## tetragonal TiNi6In (P4/mmm)
PET-OMat-S (machine-learned potential) results
GH: 75.69 GPa
Hill Young's modulus EH: 197.8 GPa
elastic stiffness coefficient c11: 234.2 GPa
elastic stiffness coefficient c12: 139.0 GPa
elastic stiffness coefficient c13: 138.5 GPa
elastic stiffness coefficient c33: 231.3 GPa

## CsLiS (R-3m)
PET-OMAD-S (machine-learned potential) results
GH: 14.48 GPa
Hill Young's modulus EH: 33.58 GPa
elastic stiffness coefficient c11: 23.24 GPa
elastic stiffness coefficient c12: 7.09 GPa
elastic stiffness coefficient c13: 11.58 GPa
elastic stiffness coefficient c33: 54.93 GPa

## MgZn2WN4 (I-42m)
DFT (PBEsol) results
GH: 62.72 GPa
Hill Young's modulus EH: 165.1 GPa
elastic stiffness coefficient c11: 214.7 GPa
elastic stiffness coefficient c12: 120.6 GPa
elastic stiffness coefficient c13: 122.6 GPa

## triclinic CuHgInTe2S (P1)
MACE-MPA-0 (machine-learned potential) results
GH: 15.11 GPa
Hill Young's modulus EH: 40.10 GPa
highest Γ-point phonon frequency of the simulation cell: 270.7 cm-1
enthalpy of mixing ΔH_mix from the Cm end members CuHgInTe3 and CuHgInS3: 15.93 meV atom⁻¹
Poisson's ratio (Hill): 0.327
polycrystalline longitudinal sound velocity: 3.088 km s⁻¹

## rhombohedral Cd2Pb2SnS5 (R3m)
r2SCAN meta-GGA results
GH: 25.98 GPa
Hill Young's modulus EH: 68.99 GPa
elastic stiffness coefficient c11: 99.16 GPa
elastic stiffness coefficient c12: 51.92 GPa
elastic stiffness coefficient c13: 50.25 GPa

## orthorhombic Ba3CaBiTe2Br (Immm)
PET-OMat-S (machine-learned potential) results
GH: 14.87 GPa
Hill Young's modulus EH: 37.49 GPa
highest Γ-point phonon frequency of the simulation cell: 135.9 cm-1
Poisson's ratio (Hill): 0.261
polycrystalline longitudinal sound velocity: 3.043 km s⁻¹
transverse acoustic velocity vT in polycrystalline form: 1.732 km s⁻¹

## tetragonal ordered HgS0.5Se0.5 (I-42d)
PET-OMAD-S (machine-learned potential) results
GH: 14.05 GPa
Hill Young's modulus EH: 38.77 GPa
elastic stiffness coefficient c11: 63.21 GPa
elastic stiffness coefficient c12: 48.93 GPa
elastic stiffness coefficient c13: 49.07 GPa
elastic stiffness coefficient c33: 63.49 GPa

## monoclinic Sc2InAlN4 (C2/m)
PET-OMat-S (machine-learned potential) results
GH: 111.5 GPa
Hill Young's modulus EH: 280.4 GPa
Poisson's ratio (Hill): 0.257
polycrystalline longitudinal sound velocity: 7.983 km s⁻¹
transverse acoustic velocity vT in polycrystalline form: 4.563 km s⁻¹
Debye temperature from elastic wave velocities: 675.7 K

## cubic Sc6TaSbO2 (Fm-3m)
SevenNet-0 (machine-learned potential) results
GH: 46.08 GPa
Hill Young's modulus EH: 124.7 GPa
elastic stiffness coefficient c11: 214.2 GPa
elastic stiffness coefficient c12: 104.2 GPa
elastic stiffness coefficient c44: 40.92 GPa
Poisson's ratio (Hill): 0.352

## tetragonal HgCd2S3 (I-4m2)
PET-OMAD-S (machine-learned potential) results
GH: 15.91 GPa
Hill Young's modulus EH: 43.83 GPa
elastic stiffness coefficient c11: 86.94 GPa
elastic stiffness coefficient c12: 38.64 GPa
elastic stiffness coefficient c13: 54.10 GPa
elastic stiffness coefficient c33: 70.38 GPa

## cubic BaPt4Cd (F-43m)
PET-OMat-S (machine-learned potential) results
GH: 36.58 GPa
Hill Young's modulus EH: 99.62 GPa
elastic stiffness coefficient c11: 162.6 GPa
elastic stiffness coefficient c12: 98.53 GPa
elastic stiffness coefficient c44: 39.97 GPa
Poisson's ratio (Hill): 0.361

## trigonal GaInAsN (P3m1)
PET-OMat-S (machine-learned potential) results
GH: 13.35 GPa
Hill Young's modulus EH: 37.60 GPa
elastic stiffness coefficient c11: 78.58 GPa
elastic stiffness coefficient c12: 52.34 GPa
elastic stiffness coefficient c13: 57.89 GPa
elastic stiffness coefficient c33: 148.7 GPa

## hexagonal LuNbN2 (P63/mmc)
DFT (PBEsol) results
GH: 188.6 GPa
Hill Young's modulus EH: 457.4 GPa
elastic stiffness coefficient c11: 502.5 GPa
elastic stiffness coefficient c12: 148.3 GPa
elastic stiffness coefficient c13: 136.8 GPa
elastic stiffness coefficient c33: 542.3 GPa

## SrB2S4 (Cccm)
DFT (PBEsol) results
GH: 26.97 GPa
Hill Young's modulus EH: 68.05 GPa
Poisson's ratio (Hill): 0.262
polycrystalline longitudinal sound velocity: 5.299 km s⁻¹
transverse acoustic velocity vT in polycrystalline form: 3.011 km s⁻¹

## monoclinic Ag4Au2In (Cm)
PET-OMAD-S (machine-learned potential) results
GH: 30.51 GPa
Hill Young's modulus EH: 84.15 GPa
highest Γ-point phonon frequency of the simulation cell: 151.3 cm-1
enthalpy of mixing ΔH_mix from the C2/m end members Ag6In and Au6In: -35.88 meV atom⁻¹
Poisson's ratio (Hill): 0.379
polycrystalline longitudinal sound velocity: 3.484 km s⁻¹

## rhombohedral BaPbI (R-3m)
MACE-MPA-0+D3(BJ) (machine-learned potential) results
GH: 6.71 GPa
Hill Young's modulus EH: 16.86 GPa
elastic stiffness coefficient c11: 29.31 GPa
elastic stiffness coefficient c12: 15.60 GPa
elastic stiffness coefficient c13: 6.19 GPa
elastic stiffness coefficient c33: 9.95 GPa

## hexagonal Fe3GaPb2 (P6/mmm)
MACE-MPA-0 (machine-learned potential) results
GH: 39.50 GPa
Hill Young's modulus EH: 103.1 GPa
elastic stiffness coefficient c11: 168.5 GPa
elastic stiffness coefficient c12: 95.01 GPa
elastic stiffness coefficient c13: 39.30 GPa
elastic stiffness coefficient c33: 132.6 GPa

## tetragonal In6ZnGeN8 (P-42m)
PET-OMAD-S (machine-learned potential) results
GH: 56.79 GPa
Hill Young's modulus EH: 149.8 GPa
elastic stiffness coefficient c11: 183.6 GPa
elastic stiffness coefficient c12: 114.8 GPa
elastic stiffness coefficient c13: 115.1 GPa
elastic stiffness coefficient c33: 179.9 GPa

## rhombohedral Zn2HgO3 (R-3m)
DFT (PBEsol) results
GH: 22.49 GPa
Hill Young's modulus EH: 64.03 GPa
elastic stiffness coefficient c11: 180.0 GPa
elastic stiffness coefficient c12: 98.16 GPa
elastic stiffness coefficient c13: 100.0 GPa
elastic stiffness coefficient c33: 361.0 GPa

## rhombohedral ordered Cd0.8Mg0.2S (R3m)
PET-OMat-S (machine-learned potential) results
GH: 18.06 GPa
Hill Young's modulus EH: 48.72 GPa
elastic stiffness coefficient c11: 83.34 GPa
elastic stiffness coefficient c12: 41.49 GPa
elastic stiffness coefficient c13: 36.35 GPa
elastic stiffness coefficient c33: 88.22 GPa

## cubic TiCu5 (F-43m)
MACE-MPA-0 (machine-learned potential) results
GH: 62.36 GPa
Hill Young's modulus EH: 162.2 GPa
elastic stiffness coefficient c11: 202.0 GPa
elastic stiffness coefficient c12: 101.9 GPa
elastic stiffness coefficient c44: 72.25 GPa
Poisson's ratio (Hill): 0.300

## tetragonal Mn3AsTe4 (I-42m)
PET-OMat-S (machine-learned potential) results
remark: not the ground state
GH: 10.12 GPa
Hill Young's modulus EH: 27.59 GPa
elastic stiffness coefficient c11: 46.12 GPa
elastic stiffness coefficient c12: 27.90 GPa
elastic stiffness coefficient c13: 27.80 GPa
elastic stiffness coefficient c33: 45.10 GPa

## AuInBi (P63mc)
PET-OMat-S (machine-learned potential) results
GH: 11.15 GPa
Hill Young's modulus EH: 31.17 GPa
elastic stiffness coefficient c11: 78.53 GPa
elastic stiffness coefficient c12: 54.14 GPa
elastic stiffness coefficient c13: 38.93 GPa
elastic stiffness coefficient c33: 53.71 GPa

## MgPt2In (Pmm2)
PET-OMat-S (machine-learned potential) results
GH: 28.67 GPa
Hill Young's modulus EH: 80.25 GPa
Poisson's ratio (Hill): 0.399
polycrystalline longitudinal sound velocity: 3.656 km s⁻¹
transverse acoustic velocity vT in polycrystalline form: 1.497 km s⁻¹
Debye temperature from elastic wave velocities: 195.5 K